First-principles data

According to r²SCAN+rVV10, the band of the skeletal bend at N bonded to two C and two Ru (mixed with the motion of the slab's own bonds; the 3rd highest in wavenumber of 3 such; one mode per cell) at the reacting site after the step Ti(NMe2)4 → Ti(NMe2)3* + NMe2* on Ru(0001), with a quarter layer of O in hcp hollows (2×2) (1.0 nm² cell) (remark: the product may have lower forms) has a portion of the band attributable to the stated motion of 29 %.
According to r²SCAN+rVV10, the band of the skeletal bend at N bonded to two C and Si (mixed with the skeletal bend at Si bonded to two C, N and O; rock of CH3 bonded to C; one mode per cell) at the reacting site after the step O-H* + SiMe3(NEt2) → O-SiMe2(NEt2)* + CH4 on low-cristobalite SiO<sub>2</sub>(101) (single-silanol coverage: 4.9 nm⁻²) (in-plane cell area of 1.6 nm²) (remark: the product may have lower forms) has a portion of the band attributable to the stated motion of 42 %.
According to r²SCAN+rVV10, the band of the skeletal bend at C bonded to two C, N and two W (mixed with the skeletal bend at W bonded to N and 10 W; the 2nd highest in wavenumber of 3 such; one mode per cell) at the reacting site after the step aniline → NHPh* + H* (aniline dissociates at a bond to H) on clean W(110) (in-plane cell area of 1.1 nm²) (remark: the product may have lower forms) has a portion of the band attributable to the stated motion of 31 %.
At the r²SCAN+rVV10 level, the band of the Hf-O stretch of O bonded to two Hf (mixed with the Hf-O stretch of OH bonded to two Hf; one mode per cell) at the reacting site before the step O-H* + O-HfCl3* → (O)2HfCl2* + HCl (earlier: HfCl4 binds at O-H and loses Cl as HCl) on amorphous HfO<sub>2</sub> slab bearing 6.7 OH per square nanometer of surface (in-plane cell area of 1.2 nm²) (remark: one small patch, and a learned potential made the glass; less sure, as it couples to atoms that were held) shows a portion of the band attributable to the stated motion of 33 %.
At the r²SCAN+rVV10 level, the band of the bend of OH bonded to three Al (mixed with the antisymmetric Al-O stretch of OH bonded to three Al; the lower in wavenumber of 2 such; 7 modes per cell) on chlorinated α-Al2O3(0001), with 5.1 terminal Cl and 5.1 bridging OH per nm² (in-plane cell area of 1.4 nm²) (remark: less sure, as it couples to atoms that were held) shows a portion of the band attributable to the stated motion of 77 %.
According to r²SCAN+rVV10, the band of the bend of OH bonded to Si (mixed with the Si-O stretch of OH bonded to Si; motion of the slab's own bonds; 2 modes per cell) at the reacting site after the step O-H* + SiMe3(NMe2) → O-SiMe3* + HNMe2 on Si0.5Ge0.5(100), with OH on each dimer's Si and H on its Ge, on alternate sides of the row (1.2 nm² cell) (remark: one random arrangement of the alloy; the product may have lower forms) has a portion of the band attributable to the stated motion of 35 %.
According to r²SCAN+rVV10, the band of the bend of OH bonded to Al (mixed with the Al-O stretch of OH bonded to Al; one mode per cell) at the reacting site after the step O-H* + SiMe3(NMe2) → O-SiMe3* + HNMe2 on AlN(10-10) surface with each top-layer Al capped by one OH and each top-layer N by one H (in-plane cell area of 0.9 nm²) (remark: the product may have lower forms) has a portion of the band attributable to the stated motion of 65 %.
At the r²SCAN+rVV10 level, the band of the wag of NH2 bonded to Si (mixed with the bend of NH bonded to Hf and Si; motion of the slab's own bonds; the lower in wavenumber of 2 such; one mode per cell) at the reacting site after the step N-H* + HfCl4 → N-HfCl3* + HCl on β-Si<sub>3</sub>N<sub>4</sub>(10-10) with NH<sub>2</sub> and NH coverages of 4.5 and 4.5 nm⁻² (in-plane cell area of 1.3 nm²) (remark: the product may have lower forms) shows a portion of the band attributable to the stated motion of 55 %.